DFT results

r²SCAN run on Ag₂S₂SeSiTeZn (Cm) finished: orientationally averaged effective hole mass (harmonic average) = 0.586 m0, highest zone-center phonon frequency of the computed cell = 451.8 cm-1, mixing energy relative to Ag₂ZnSiS₂Te₂ and Ag₂ZnSiS₂Se₂ in the Fmm2 structure = -2.653 meV/atom
r²SCAN+D3(BJ) run on As4SO3 (P1) finished: orientationally averaged effective hole mass (harmonic average) = 0.743 m0, Voigt–Reuss–Hill shear modulus = 13.91 GPa, E_Hill = 35.17 GPa, highest zone-center phonon frequency of the computed cell = 626.0 cm-1, Poisson's ratio (Hill) = 0.265
r²SCAN+D3(BJ)-ATM run on MgP₂ (Pna2₁) finished: orientationally averaged effective hole mass (harmonic average) = 0.857 m0
r²SCAN run on CdMg₄S₅ (R3m) finished: orientationally averaged effective hole mass (harmonic average) = 0.664 m0
GFN1-xTB (tight binding) run on Ag₄I₅Na (I4/mmm) finished: orientationally averaged effective hole mass (harmonic average) = 0.503 m0, Voigt–Reuss–Hill shear modulus = 16.43 GPa, E_Hill = 44.46 GPa, second-order elastic constant C11 = 69.38 GPa, second-order elastic constant C12 = 47.65 GPa
HLE17 run on Ga₂SeTe₂ (Imm2) (remark: doubtful) finished: orientationally averaged effective hole mass (harmonic average) = 1.279 m0
PBEsol run on LiAlSe2 (P-3m1) finished: orientationally averaged effective hole mass (harmonic average) = 0.463 m0, Voigt–Reuss–Hill shear modulus = 33.87 GPa, E_Hill = 83.92 GPa, second-order elastic constant C11 = 126.9 GPa, second-order elastic constant C12 = 42.31 GPa
r²SCAN run on BaO₆RhSb (P312) (remark: doubtful: the gap is so narrow that the bands may be inverted) finished: orientationally averaged effective hole mass (harmonic average) = 1.788 m0
r²SCAN run on LiSbSr (P6̄m2) finished: orientationally averaged effective hole mass (harmonic average) = 0.414 m0
r²SCAN+D4 run on Ca₂O₄Si (Fddd) (remark: doubtful) finished: orientationally averaged effective hole mass (harmonic average) = 1.643 m0
r²SCAN run on AgNaS₄Y₂ (Pm) (remark: doubtful) finished: orientationally averaged effective hole mass (harmonic average) = 0.698 m0
LDA run on LaInS2 (R-3m) finished: orientationally averaged effective hole mass (harmonic average) = 0.334 m0
PBEsol+D3(BJ) run on AlAsCdTe (R3m) (remark: doubtful: the gap is so narrow that the bands may be inverted) finished: orientationally averaged effective hole mass (harmonic average) = 0.124 m0
PBEsol run on Cd₂GaN₄P (Pmn2₁) finished: orientationally averaged effective hole mass (harmonic average) = 1.177 m0, Voigt–Reuss–Hill shear modulus = 72.23 GPa, E_Hill = 189.2 GPa, Poisson's ratio (Hill) = 0.310, polycrystalline longitudinal sound velocity = 6.361 km s⁻¹
AK13 run on BePbS₄Zn₂ (I4̄2m) finished: orientationally averaged effective hole mass (harmonic average) = 0.668 m0
r²SCAN run on Na₂O₅Sn₂ (C2/m) (remark: doubtful) finished: orientationally averaged effective hole mass (harmonic average) = 3.315 m0
r²SCAN+SOC run on AcAs₄K₂LaLi₄ (C2/m) finished: orientationally averaged effective hole mass (harmonic average) = 0.383 m0
PBEsol run on Fr₂Ga₂OSb₂ (C2/m) (remark: doubtful: the gap is so narrow that the bands may be inverted) finished: orientationally averaged effective hole mass (harmonic average) = 1.188 m0
PBEsol run on I₃K₂Na (P3̄m1) finished: orientationally averaged effective hole mass (harmonic average) = 0.961 m0, Voigt–Reuss–Hill shear modulus = 6.79 GPa, E_Hill = 17.47 GPa, second-order elastic constant C11 = 21.34 GPa, second-order elastic constant C12 = 8.16 GPa
r²SCAN+D3(BJ) run on GeMgN₄Sc₂ (I4̄2m) finished: orientationally averaged effective hole mass (harmonic average) = 3.924 m0
MS-PBEl run on AlB₂Ga₂P₅ (Cm) finished: orientationally averaged effective hole mass (harmonic average) = 0.395 m0
PBEsol run on cubic perovskite Cl₃CsMg (remark: doubtful) finished: orientationally averaged effective hole mass (harmonic average) = 1.223 m0
LDA run on CsKNa2C4 (Pmm2) (remark: doubtful) finished: orientationally averaged effective hole mass (harmonic average) = 1.692 m0
LDA+SOC run on AlMnSn (I4mm) (remark: doubtful: the gap is so narrow that the bands may be inverted) finished: orientationally averaged effective hole mass (harmonic average) = 1.706 m0